Computed values

We ran DFT (LDA) on a 2D sheet of CrSeBr (P3m1, No. 156) (N = 2 layers) and found that its magnetic moment is 1.0 μB per atom.
When BaZn3Ga(100) (I4mm, No. 107) (9.0 Å thin film) is calculated with DFT-r2SCAN, the surface formation energy is 0.8 J m⁻².
We ran DFT-HSE06 on Sc3Hf9Al22Ga2 (P1) (middle pair) and found that its density of states within about 0.4 eV of the Fermi energy is 0.274 states/eV per atom.
We ran DFT-r2SCAN on Cu2CdGeS3Se(010) (Cm, No. 8) (3.9 Å thin film) and found that its EA is 4.0 eV.
We ran DFT-HSE06 on ZrNiGe(11-20) (P63mc, No. 186) (8.1 Å thin film) (remark: doubtful: it includes the strain energy of another functional's geometry) and found that its surface formation energy is 2.2 J m⁻².
When ZrF4(001) (P21/c, No. 14) (11.5 Å thin film) is calculated with DFT-r2SCAN, the EA is 5.0 eV.
When Co2Ni3Al2(100) (C2/m, No. 12) (7.5 Å thin film) is calculated with DFT-HSE06, the density of states within about 0.2 eV of the Fermi energy is 0.206 states/eV per atom and the spin polarisation of the electronic states near the Fermi level is -10.94 %.
We ran DFT-HSE06 on a neutral rubidium monovacancy (V_{Rb}) (10-fold site) in Rb5CoTeO2 (P4/mmm, No. 123) (36 atoms/cell) (remark: doubtful: the cell's symmetry or starting geometry may have kept it from a lower structure) and found that its theoretical widest DOS gap near the Fermi level E_F is 0.760 eV and its maximum site-projected spin moment is 2.229 μB.
We ran DFT-PBEsol on CaAg2Sn (Pmmn) and found that its lowest optical phonon frequency at Γ (imaginary shown as negative) is 53.59 cm-1.
When a neutral Ba vacancy in BaIn2O4 (Fd-3m) (28-atom cell, from the pure elements) is calculated with DFT-PBEsol, the energy of formation is 8.5 eV.
When a neutral oxygen monovacancy (v_{O}) (site 1 of 4) in Na2SVO4F3 (P-1, No. 2) (44 atoms/cell) is calculated with DFT-PBEsol, the theoretical E_gap (HOMO-LUMO) is 0.000 eV.
We ran DFT (LDA) on InAlTe3(001) (P21/c, No. 14) (11.1 Å thin film) (remark: doubtful: it includes the strain energy of another functional's geometry) and found that its surface formation energy is 0.4 J m⁻².
We ran TASK on neutral antisite iron on the aluminum sublattice (Fe_{Al}) (site 2 of 2) in LaFeAl2O6 (R3, No. 146) (40 atoms/cell) (remark: not the ground state) and found that its cell spin magnetic moment is 25 μB and its maximum site-projected spin moment is 4.199 μB.
We ran DFT (LDA) on Rh2Co3Ni (C2/m, No. 12) and found that its magnetic moment is 0.9 μB per atom.
We ran r²SCAN+D3(BJ) on a neutral fluorine interstitial (F_{i}) in BeH2 (I-42d, No. 122) (pure-element reservoirs, 48-atom supercell) and found that its energy of formation is -2.1 eV.
When the (010) surface of CaNbBi2O8 (Cmmm) (10.7 Å film) is calculated with DFT-HSE06 (remark: doubtful: it includes the strain energy of another functional's geometry), the surface formation energy is 0.5 J m⁻².
When GdTaO4 (P2/c, No. 13) is calculated with HLE17, the maximum site-projected spin moment is 6.661 μB.
When Ir substituting for Si in CrB-type ScSi (Cmcm) (1 in 14) is calculated with DFT-HSE06 (remark: doubtful: it includes the strain energy of another functional's geometry), the energy of substitution is 0.0 eV.
When a neutral helium interstitial (He_{i}) in Rh2CuSi (P4/mmm, No. 123) (32 atoms/cell) is calculated with SG4, the density of states within about 0.4 eV of the Fermi energy is 0.416 states/eV per atom.
We ran DFT-HSE06 on a neutral nitrogen monovacancy (V_{N}) in Hf2ZrN (Pnna, No. 52) (32 atoms/cell) and found that its density of states within about 0.4 eV of the Fermi energy is 0.419 states/eV per atom.
When SrRuRhSi2(100) (I-4m2, No. 119) (4.2 Å thin film) is calculated with MGGAC, the work function Φ is 3.8 eV.
We ran DFT-r2SCAN on the (100) surface of NiAuSn6 (C2/m) (9.4 Å film) and found that its work function Φ is 4.3 eV.
We ran DFT-PBEsol on Si5C3Sn2 (Cm, No. 8) and found that its volume per atom is 16 A^3/atom.
When iridium incorporated on the indium sublattice (Ir_{In}) in beta-InSe (substitution level 1/16) is calculated with r²SCAN+rVV10 (remark: doubtful), the cell spin magnetic moment is 0.222 μB and the maximum site-projected spin moment is 0.130 μB.
When a neutral native lanthanum interstitial (La_{i}) in LaAg3Sb2 (P-3m1, No. 164) (pure-element reservoirs, 36-atom supercell) is calculated with AM05 (remark: doubtful: it includes the strain energy of another functional's geometry), the energy of formation is 2.3 eV.
We ran DFT-PBEsol on the (100) surface of Ir3Zn (I4/mmm) (5.7 Å film) and found that its density of states within about 0.2 eV of the Fermi energy is 1.091 states/eV per atom.
When Ga substituting for Ge in Cs2GeF2Cl4 (I4/mmm) (1 in 4) is calculated with DFT-PBEsol, the energy of substitution is 1.0 eV.
When Mg2NiAl3 (P63/mmc) is calculated with HSE12, the density of states within about 0.4 eV of the Fermi energy is 0.233 states/eV per atom.
When Ta substituting for Sc in ScPdIn5 (P4/mmm) (1 in 4) is calculated with DFT-r2SCAN, the lattice parameter a is 4.633 Å, the unit-cell parameter c is 7.189 Å, the average bond length at the dopant site (14 nearest neighbors) is 3.211 Å and the volumetric strain based on volume per atom is -1.178 %.
When Nb3Ru4Cu (I4/mmm, No. 139) is calculated with r²SCAN+rVV10+SOC, the density of states within about 0.2 eV of the Fermi energy is 0.288 states/eV per atom.
We ran DFT-PBEsol on a neutral boron interstitial (B_{i}) in PtAgBi2O6 (R3, No. 146) (pure-element reservoirs, 30-atom supercell) and found that its energy of formation is -3.8 eV.
We ran BEEF-vdW on Cu3SbTe4(010) (Pmn21, No. 31) (14.6 Å thin film) and found that its density of states within about 0.2 eV of the Fermi energy is 0.560 states/eV per atom.